Simulation summary

With r²SCAN, we obtain for an O atom (bonded to 1 In, 1 Ga and 1 Zn; 2.82 Å from the defect) at an O vacancy (charge +2; the missing O was bonded to 2 Ga and 1 Zn; nearest metals Zn at 1.8 Å, Ga at 2.2 Å, Ga at 2.3 Å, Zn at 2.9 Å and Zn at 3.4 Å) in InGaZnO₄ in the amorphous phase (remark: not checked against measurements; a learned potential made the glass; without the cell's charged background, about 0.2 eV higher per unit of positive charge; with the core hole its sign may differ) an O 1s XPS binding energy shift (initial-state approximation) referenced to the mean of all O sites in the defect-free film of 0.16 eV and an O 1s binding energy shift in the initial-state approximation, relative to the same atom without the defect of 0.07 eV.